Computed values

DFT (r2SCAN) predicts that Mg6S5Se (No. 12) has a lowest Γ-point phonon frequency excluding acoustic modes (imaginary reported as negative) of 134.7 cm^-1, a directionally averaged lattice thermal conductivity κ_L at 300 K of 6.306 W/(m·K) and a mean κ_lat of the monoisotopic crystal at T = 300 K of 6.426 W/(m·K).
DFT (LDA) predicts that Sn2In3 (No. 164) has a lowest Γ-point phonon frequency excluding acoustic modes (imaginary reported as negative) of 49.58 cm^-1.